Calculated properties

crystal & symmetry & case & theory & remark & phonon frequency at 50% cumulative lattice thermal conductivity [THz] & MFP below which phonons contribute 50% of the lattice thermal conductivity [nm] \\
\hline
ZB InP & - & Ge_In, BTE-RTA, T = 300 K, q = +1, n_def = 1e20 cm⁻³, carrier-phonon scattering not included & PBEsol (partly with r2SCAN force constants) + T-matrix and Boltzmann transport & the same calculation in r2SCAN missed its lab check on dopants that give free carriers; the defect's scattering is probably a little low & 1.2 & 580 \\
wurtzite GaN & No. 186 & Ti_Ga, BTE-RTA, T = 300 K, q = +1, n_def = 1e20 cm⁻³, carrier-phonon scattering not included & r2SCAN + T-matrix and Boltzmann transport & this method missed its lab check on dopants that give free carriers; the defect's scattering is probably a little low & 2.7 & 560 \\
cubic BAs & No. 216 & Y_B, uncharged, Y shifted off its lattice site, akin to an interstitial next to a vacancy, 1E20 defects per cm³, temperature 300 K, relaxation-time approx. & HSE06 (partly with r2SCAN force constants) + T-matrix and Boltzmann transport & the same calculation in r2SCAN missed its lab check; from a small supercell, whose images affect the defect strongly & 1.6 & 1200 \\
BN & No. 216 & Hᵢ, 1 × 10²⁰ cm⁻³ neutral defects, each with 1 unpaired spin, at 300 K within the RTA & PBEsol (partly with r2SCAN force constants) + T-matrix and Boltzmann transport & the same calculation in r2SCAN missed its lab check; leaves out scattering by the defect's spin or reorientation; from a small supercell, whose images affect the defect strongly & 8.0 & 430 \\
zinc-blende BP & No. 216 & Sb_B, charge state +1, 1 unpaired electron, free-carrier scattering neglected, defect concentration 1 × 10²⁰ cm⁻³, T = 300 K, RTA & HSE06 (partly with r2SCAN force constants) + T-matrix and Boltzmann transport & the same calculation in r2SCAN missed its lab check on dopants that give free carriers; leaves out scattering by the defect's spin or reorientation; from a small supercell, whose images affect the defect strongly & 6.0 & 100 \\
wurtzite AlN & - & Ge_Al, BTE-RTA, T = 300 K, q = -1, n_def = 1e20 cm⁻³, carrier-phonon scattering not included & r2SCAN + T-matrix and Boltzmann transport & this method missed its lab check on dopants that give free carriers; the defect's scattering is probably a little low & 5.6 & 59 \\
β-SiC & - & In_Si, BTE-RTA, T = 300 K, q = -1, n_def = 1e20 cm⁻³, carrier-phonon scattering not included & PBEsol (partly with r2SCAN force constants) + T-matrix and Boltzmann transport & the same calculation in r2SCAN missed its lab check on dopants that give free carriers; the defect's scattering is probably a little low; may not be converged in the phonon mesh; from a small supercell, whose images affect the defect strongly & 3.0 & 290 \\
β-Ga2O3 & C2/m & B on Ga's site, tetrahedral Ga site, neutral, B relaxed off the site, 1e20 defects/cm³, 300 K, relaxation-time approximation & r2SCAN + T-matrix and Boltzmann transport & this method missed its lab check & 2.1 & 81 \\